| Formula | Space group | Method | Remark | Bulk modulus B [GPa] |
|---|---|---|---|---|
| Ag2ZnGa | Cmmm | HSE06 hybrid DFT | doubtful: it relaxed to a cell whose proportions differ from the given one's by over 8% | 80 |
| ZrTaNb2Ge2 | P4mm | PET-OMat-S (machine-learned potential) | - | 162 |
| LuB2C2 | No. 140 | DFT (PBEsol) | - | 191 |
| SrCaAsCl | No. 160 | DFT (PBEsol) | - | 33 |
| zirconium vanadium nitride ZrVN2 | No. 174 | DFT (PBEsol) | - | 255 |
| CdZn4SSe4 | No. 119 | PET-OMat-S (machine-learned potential) | - | 55 |
| Ba2TiOS3 | No. 71 | MACE-MPA-0 (machine-learned potential) | - | 60 |
| GaAl5N3As3 | No. 156 | DFT (PBEsol) | - | 104 |